Simulation summary

| compound | space group | functional | remark | result |
|---|---|---|---|---|
| K2PtAs2 | #63 | HSE06 + spin-orbit coupling | - | equilibrium electron-hole pair density of the undoped crystal at 600 K 7.1e+16 per cm³; equilibrium electron-hole pair density of the undoped crystal at 900 K 1.9e+18 per cm³ |
| Hg3CdSe4 | #31 | HSE06 + spin-orbit coupling | - | equilibrium electron-hole pair density of the undoped crystal at 300 K 2.7e+16 per cm³; equilibrium electron-hole pair density of the undoped crystal at 600 K 6.3e+17 per cm³; equilibrium electron-hole pair density of the undoped crystal at 900 K 2.5e+18 per cm³ |
| wurtzite CuH | - | r2SCAN + spin-orbit coupling | The undoped crystal's own electrons and holes change the coefficient by 10 μV/K or more up to 10¹⁸ per cm³ at 600 K and up to 10¹⁹ at 900 K, and the second set's often at heavier doping and lower temperature too. Those values hang on the gap, and on giving electrons and holes the same relaxation time. r2SCAN usually makes a gap too narrow. HSE06 gives these bands a gap of 1.46 eV | equilibrium electron-hole pair density of the undoped crystal at 600 K 1e+17 per cm³; equilibrium electron-hole pair density of the undoped crystal at 900 K 1.9e+18 per cm³ |
| BaSiTe3 | #2 | r2SCAN + spin-orbit coupling | The undoped crystal's own electrons and holes change the coefficient by 10 μV/K or more up to 10¹⁸ per cm³ at 900 K, and the second set's often at heavier doping and lower temperature too. Those values hang on the gap, and on giving electrons and holes the same relaxation time. r2SCAN usually makes a gap too narrow. HSE06 gives these bands a gap of 1.43 eV | equilibrium electron-hole pair density of the undoped crystal at 600 K 3.6e+15 per cm³; equilibrium electron-hole pair density of the undoped crystal at 900 K 2.7e+17 per cm³ |
| Hg2Ge2As3P | #5 | r2SCAN + spin-orbit coupling | The undoped crystal's own electrons and holes change the coefficient by 10 μV/K or more up to 10¹⁹ per cm³ at 300 K, up to 10¹⁹ at 600 K and up to 10²⁰ at 900 K, and the second set's often at heavier doping and lower temperature too. Those values, of which some even have their sign reversed, hang on the gap, and on giving electrons and holes the same relaxation time. r2SCAN usually makes a gap too narrow. HSE06 gives these bands a gap of 0.04 eV | equilibrium electron-hole pair density of the undoped crystal at 300 K 9.6e+17 per cm³; equilibrium electron-hole pair density of the undoped crystal at 600 K 3.9e+18 per cm³; equilibrium electron-hole pair density of the undoped crystal at 900 K 9.5e+18 per cm³ |
| Ga3PTe3 | #8 | HSE06 + spin-orbit coupling | - | equilibrium electron-hole pair density of the undoped crystal at 300 K 2.7e+15 per cm³; equilibrium electron-hole pair density of the undoped crystal at 600 K 4.7e+17 per cm³; equilibrium electron-hole pair density of the undoped crystal at 900 K 4.1e+18 per cm³ |
| Zn2Ge2As3P | C2 | r2SCAN + spin-orbit coupling | The undoped crystal's own electrons and holes change the coefficient by 10 μV/K or more up to 10¹⁸ per cm³ at 900 K, and the second set's often at heavier doping and lower temperature too. Those values hang on the gap, and on giving electrons and holes the same relaxation time. r2SCAN usually makes a gap too narrow. HSE06 gives these bands a gap of 1.30 eV | equilibrium electron-hole pair density of the undoped crystal at 600 K 3.2e+15 per cm³; equilibrium electron-hole pair density of the undoped crystal at 900 K 1.6e+17 per cm³ |
| Bi2Sn3Se6 | #166 | r2SCAN + spin-orbit coupling | The undoped crystal's own electrons and holes change the coefficient by 10 μV/K or more up to 10¹⁹ per cm³ at 300 K, up to 10²⁰ at 600 K and up to 10²⁰ at 900 K, and the second set's often at heavier doping and lower temperature too. Those values hang on the overlap, and on giving electrons and holes the same relaxation time. r2SCAN can close a real gap. HSE06 gives these bands a gap of 0.06 eV | equilibrium electron-hole pair density of the undoped crystal at 300 K 1.6e+19 per cm³; equilibrium electron-hole pair density of the undoped crystal at 600 K 5.5e+19 per cm³; equilibrium electron-hole pair density of the undoped crystal at 900 K 1.1e+20 per cm³ |
| Ba2Cd2As3 | C2/m | HSE06 + spin-orbit coupling | - | equilibrium electron-hole pair density of the undoped crystal at 600 K 8.5e+16 per cm³; equilibrium electron-hole pair density of the undoped crystal at 900 K 1.3e+18 per cm³ |
| Zr3Ni4Sb2As2 | I-42m | r2SCAN + spin-orbit coupling | The undoped crystal's own electrons and holes change the coefficient by 10 μV/K or more up to 10¹⁸ per cm³ at 600 K and up to 10²⁰ at 900 K, and the second set's often at heavier doping and lower temperature too. Those values, of which some even have their sign reversed, hang on the gap, and on giving electrons and holes the same relaxation time. r2SCAN usually makes a gap too narrow. HSE06 gives these bands a gap of 0.75 eV | equilibrium electron-hole pair density of the undoped crystal at 300 K 3e+14 per cm³; equilibrium electron-hole pair density of the undoped crystal at 600 K 3.8e+17 per cm³; equilibrium electron-hole pair density of the undoped crystal at 900 K 6.4e+18 per cm³ |
| antiperovskite Sc3AlC | Pm-3m | r2SCAN + spin-orbit coupling | The undoped crystal's own electrons and holes change the coefficient by 10 μV/K or more up to 10²⁰ per cm³ at 300 K, up to 10²¹ at 600 K and up to 10²¹ at 900 K, and the second set's often at heavier doping and lower temperature too. Those values, of which some even have their sign reversed, hang on the overlap, and on giving electrons and holes the same relaxation time. r2SCAN can close a real gap. HSE06 gives these bands no gap | equilibrium electron-hole pair density of the undoped crystal at 300 K 1.5e+20 per cm³; equilibrium electron-hole pair density of the undoped crystal at 600 K 2.3e+20 per cm³; equilibrium electron-hole pair density of the undoped crystal at 900 K 3.7e+20 per cm³ |
| CaZn2Sb2 | #164 | r2SCAN + spin-orbit coupling | The undoped crystal's own electrons and holes change the coefficient by 10 μV/K or more up to 10¹⁹ per cm³ at 300 K, up to 10¹⁹ at 600 K and up to 10²⁰ at 900 K, and the second set's often at heavier doping and lower temperature too. Those values, of which some even have their sign reversed, hang on the overlap, and on giving electrons and holes the same relaxation time. r2SCAN can close a real gap. HSE06 gives these bands a gap of 0.27 eV | equilibrium electron-hole pair density of the undoped crystal at 300 K 4.8e+18 per cm³; equilibrium electron-hole pair density of the undoped crystal at 600 K 1.5e+19 per cm³; equilibrium electron-hole pair density of the undoped crystal at 900 K 3.3e+19 per cm³ |